Simulation summary

DD-RSH-CAM run on α-Si₃N₄ in P31c, trigonal, bromine substituting for nitrogen, Wyckoff position 6c, coordinated by 3 Si at an average distance of 1.73 Å (remark: a charge may not be stable) finished: transition level above valence band (0/-1) = 4.42 eV, transition level below conduction band (0/-1) = 2.83 eV, transition level above valence band (-1/-2) = 4.52 eV, transition level below conduction band (-1/-2) = 2.73 eV
DFT (r2SCAN) run on diamond cubic Si in Fd-3m, Ga on Si's site next to a vacancy of Si, net spin 1 μB at charge 0 and 2 μB at charge -1 (remark: the spin is unsure; this method missed its lab check) finished: transition level above valence band (0/-1) = 0.45 eV, transition level below conduction band (0/-1) = 0.33 eV
DD-RSH-CAM run on 2H-MoSe₂, tantalum substituting for molybdenum (remark: spin-orbit coupling matters here, and is left out; may be too deep; less sure for a partly filled d or f shell; this method missed its lab check) finished: transition level above valence band (0/-1) = 0.20 eV, transition level below conduction band (0/-1) = 1.18 eV
DD-RSH-CAM run on 3C-SiC in F-43m, cubic, calcium substituting for silicon (remark: a charge may not be stable) finished: transition level above valence band (-1/-2) = 1.93 eV, transition level below conduction band (-1/-2) = 0.51 eV
DFT (r2SCAN) run on interstitial Cu atom in organosilicate glass (SiCOH) with 25% CH₂ bridges, most stable site in each amorphous cell, cell-averaged (remark: not checked against measurements; the glass is a bond-switching model; an electronic state is unsure; inside a band) finished: transition level above valence band (+2/+1) = -0.71 eV
HSE06 on r2SCAN geometries run on an extra Zn atom in amorphous CaMgSi2O6, mean over cells' lowest sites (remark: not checked against measurements; a learned potential made the glass) finished: transition level above valence band (+2/0) = 4.20 eV
r2SCAN with HSE06 band edges run on Ge-I, manganese at a substitutional site (remark: an unsure finite-size correction; not converged with the cell's size; spin-orbit coupling matters here, and is left out; less sure for a partly filled d or f shell; this method missed its lab check) finished: transition level above valence band (0/-1) = 0.17 eV, transition level below conduction band (0/-1) = 0.59 eV [experiment: Ge (Fd-3m): defect level above the valence band = 0.16 eV (for Mn, acceptor, deep level), defect level below the conduction band = 0.37 eV (for Mn, acceptor, Hall and photoconductivity)]
G₀W₀@r2SCAN + r2SCAN relaxation energies run on HfZrO₄ in P2₁, monoclinic, tungsten substituting for zirconium, ordered phase of the alloy (remark: spin-orbit coupling matters here, and is left out; less sure for a partly filled d or f shell; the carriers may be the host's own; a charge may not be stable; the host's gap may be too narrow; not converged with the cell's size; not checked against measurements) finished: transition level above valence band (-3/-4) = 5.50 eV
r2SCAN+rVV10 with HSE06 band edges run on 1T-HfS₂ in P-3m1, trigonal, germanium substituting for sulfur (remark: not converged with the cell's size) finished: transition level above valence band (+4/0) = 1.17 eV, transition level below conduction band (+4/0) = 0.69 eV
r2SCAN with HSE06 band edges run on cubic Y₂O₃ in Ia-3, cubic, nitrogen interstitial (remark: a lower state may be missing; the guest may have taken a host atom's site; the host's gap may be too narrow) finished: transition level above valence band (-1/-3) = 3.47 eV, transition level below conduction band (-1/-3) = 2.18 eV
DD-r2SCAN run on cubic diamond (C), divacancy (V2), most stable configuration of each charge state (remark: the spin is unsure) finished: transition level above valence band (-1/-2) = 3.23 eV, pressure coefficient of the transition level's height above the valence band (-1/-2) = -1 meV/GPa, pressure coefficient of the transition level's depth below the conduction band (-1/-2) = 6 meV/GPa
hybrid DFT (HSE06) run on wurtzite GaN, platinum substituting for gallium, net magnetization 2 μB (q = +1), 3 μB (q = 0) finished: transition level above valence band (+1/0) = 1.01 eV, transition level below conduction band (+1/0) = 2.20 eV
HSE06 (relaxed in HSE06) run on interstitial O in amorphous In-Ga-Zn oxide (In:Ga:Zn = 3:2:1), at a site where it rests at charge 0 as a peroxide ion, with O bonded to In at 2.12 Å, In at 2.18 Å, and O bonded to In at 2.19 Å, In at 2.25 Å (remark: a learned potential made the glass; not checked against measurements, and a related check on crystals missed; one site in one model) finished: transition level above valence band (0/-2) = 1.80 eV
hybrid DFT (HSE06) run on InGaZnO₄ in P2/m, monoclinic, mercury substituting for gallium, no cation disorder, lowest-energy defect geometry at each charge (remark: not checked against measurements) finished: transition level above valence band (+1/0) = 0.41 eV, pressure coefficient of the transition level's height above the valence band (+1/0) = 0 meV/GPa, pressure coefficient of the transition level's depth below the conduction band (+1/0) = 23 meV/GPa
DD-r2SCAN run on theta-Al₂O₃, fluorine substituting for oxygen, most stable configuration of each charge state (remark: not checked against measurements) finished: transition level above valence band (+1/-1) = 7.48 eV, pressure coefficient of the transition level's height above the valence band (+1/-1) = 16 meV/GPa, pressure coefficient of the transition level's depth below the conduction band (+1/-1) = 30 meV/GPa
hybrid DFT (HSE06) run on MgO in Fm-3m, cubic, iron substituting for magnesium (remark: less sure for a partly filled d or f shell; the host's gap may be too narrow; this method missed its lab check) finished: transition level above valence band (+1/0) = 2.96 eV, transition level below conduction band (+1/0) = 3.58 eV, transition level above valence band (0/-1) = 6.03 eV, transition level below conduction band (0/-1) = 0.50 eV
dielectric-dependent range-separated hybrid r2SCAN run on N substituting for Se in an isolated 2H-WSe₂ monolayer biaxially compressed by 2% (remark: such values missed their lab check) finished: transition level above valence band (+1/0) = -0.02 eV, transition level below conduction band (+1/0) = 2.69 eV, transition level relative to the vacuum level (+1/0) = -5.72 eV, transition level above valence band (0/-1) = 1.04 eV, transition level below conduction band (0/-1) = 1.63 eV, transition level relative to the vacuum level (0/-1) = -4.66 eV
r2SCAN+rVV10 run on vacancy of B beside a vacancy of N in free-standing monolayer h-BN (remark: such values missed their lab check) finished: transition level above valence band (0/-1) = 2.32 eV, transition level relative to the vacuum level (0/-1) = -3.73 eV
G₀W₀@r2SCAN + r2SCAN relaxation energies run on zinc-blende GaAs, tungsten substituting for gallium (remark: spin-orbit coupling matters here, and is left out; less sure for a partly filled d or f shell; not converged with the cell's size; not checked against measurements) finished: transition level above valence band (0/-1) = 1.35 eV
DD-RSH-CAM run on YAl₃N₄ in Cm, monoclinic, nickel substituting for yttrium, ordered phase of the alloy (remark: less sure for a partly filled d or f shell; this method missed its lab check) finished: transition level above valence band (+1/0) = 0.80 eV, transition level below conduction band (+1/0) = 3.47 eV, transition level above valence band (0/-1) = 1.86 eV, transition level below conduction band (0/-1) = 2.41 eV
DD-r2SCAN run on monoclinic HfO2 in P21/c, Ni on Hf's site, in its lowest form at each charge (remark: the spin is unsure; not checked against measurements) finished: transition level above valence band (0/-1) = 1.51 eV, pressure coefficient of the transition level's height above the valence band (0/-1) = -1 meV/GPa, pressure coefficient of the transition level's depth below the conduction band (0/-1) = 9 meV/GPa
DFT (r2SCAN) run on Co_i in amorphous Si₂N₂O, most stable site in each amorphous cell, cell-averaged (remark: not checked against measurements; a learned potential made the glass; the guest binds to a flaw of the glass in some cells) finished: transition level above valence band (+2/+1) = 0.48 eV, transition level above valence band (+1/0) = 1.49 eV, transition level above valence band (0/-1) = 2.57 eV
DD-RSH-CAM run on 2H-WS₂, hydrogen substituting for sulfur (remark: this method missed its lab check) finished: transition level above valence band (+1/0) = 0.29 eV, transition level below conduction band (+1/0) = 1.33 eV, transition level above valence band (0/-1) = 0.98 eV, transition level below conduction band (0/-1) = 0.64 eV
hybrid DFT (HSE06) run on β-Ga2O3 in C2/m, Os on Ga's site, in its lowest form at each charge (remark: not checked against measurements) finished: transition level above valence band (+2/+1) = 1.88 eV, pressure coefficient of the transition level's height above the valence band (+2/+1) = -3 meV/GPa, pressure coefficient of the transition level's depth below the conduction band (+2/+1) = 50 meV/GPa
r2SCAN with HSE06 band edges run on Si₂ON₂ in Cmc2₁, orthorhombic, nickel substituting for silicon (remark: less sure for a partly filled d or f shell; the host's gap may be too narrow; this method missed its lab check) finished: transition level above valence band (+1/0) = 0.66 eV, transition level below conduction band (+1/0) = 5.96 eV, transition level above valence band (0/-1) = 1.55 eV, transition level below conduction band (0/-1) = 5.06 eV, transition level above valence band (-1/-2) = 3.78 eV, transition level below conduction band (-1/-2) = 2.84 eV
G₀W₀@r2SCAN + r2SCAN relaxation energies run on cuprite (Cu₂O), carbon substituting for oxygen (remark: spin-orbit coupling matters here, and is left out; a charge may not be stable; the carriers probably lie mostly on the host's atoms; a doubtful quasiparticle; not converged with the cell's size; not checked against measurements) finished: transition level above valence band (+2/+1) = -0.18 eV, transition level above valence band (+1/0) = 0.04 eV
hybrid DFT (HSE06) run on trigonal Te in P3₁21, trigonal, molybdenum interstitial (remark: an unsure finite-size correction; a lower state may be missing; spin-orbit coupling matters here, and is left out; less sure for a partly filled d or f shell; a charge may not be stable; this method missed its lab check) finished: transition level above valence band (+2/+1) = 0.24 eV, transition level below conduction band (+2/+1) = 0.48 eV, transition level above valence band (+1/0) = 0.36 eV, transition level below conduction band (+1/0) = 0.36 eV, transition level above valence band (0/-2) = 0.70 eV, transition level below conduction band (0/-2) = 0.02 eV
DFT (r2SCAN) run on monoclinic ZrO₂ in P2₁/c, monoclinic, lead substituting for zirconium, most stable configuration of each charge state (remark: not checked against measurements) finished: transition level above valence band (0/-2) = 2.35 eV, pressure coefficient of the transition level's height above the valence band (0/-2) = 39 meV/GPa, pressure coefficient of the transition level's depth below the conduction band (0/-2) = -38 meV/GPa
G₀W₀@r2SCAN + r2SCAN+rVV10 relaxation energies run on In₄AsP₃ in P-43m, cubic, boron substituting for phosphorus, ordered phase of the alloy (remark: not converged with the cell's size; not checked against measurements) finished: transition level above valence band (-1/-2) = 0.57 eV
r2SCAN with HSE06 band edges run on ScAl7N8 in Cm, interstitial C, an ordered alloy (remark: a lower state may be missing; the host's gap may be too narrow) finished: transition level above valence band (+2/+1) = 2.19 eV, transition level below conduction band (+2/+1) = 3.15 eV, transition level above valence band (+1/0) = 2.78 eV, transition level below conduction band (+1/0) = 2.56 eV, transition level above valence band (0/-1) = 3.57 eV, transition level below conduction band (0/-1) = 1.77 eV
r2SCAN+rVV10 run on Si interstitial impurity inside a free-standing trigonal-prismatic (2H) MoTe₂ monolayer (remark: such values missed their lab check) finished: transition level above valence band (+1/0) = -0.22 eV, transition level below conduction band (+1/0) = 1.39 eV, transition level relative to the vacuum level (+1/0) = -5.30 eV, transition level above valence band (0/-1) = 1.40 eV, transition level below conduction band (0/-1) = -0.23 eV, transition level relative to the vacuum level (0/-1) = -3.67 eV
hybrid DFT (HSE06) run on cubic ZnSe, hydrogen interstitial, most stable configuration of each charge state (remark: not checked against measurements) finished: transition level above valence band (+1/-1) = 1.76 eV, pressure coefficient of the transition level's height above the valence band (+1/-1) = -37 meV/GPa, pressure coefficient of the transition level's depth below the conduction band (+1/-1) = 109 meV/GPa